Ag on B's site in BN (space group F-43m) was studied in HSE (remark: this charge state isn't settled), where its distance from the Ag atom to its nearest neighbour, N (charge +1) equals 1.91 Å, its displacement of the Ag atom from the lattice site (charge +1) equals 0.01 Å, its distance from the Ag atom to its nearest neighbour, N (charge 0) equals 1.91 Å, its displacement of the Ag atom from the lattice site (charge 0) equals 0.05 Å, its distance from the Ag atom to its nearest neighbour, N (charge -1) equals 1.91 Å and its displacement of the Ag atom from the lattice site (charge -1) equals 0.02 Å.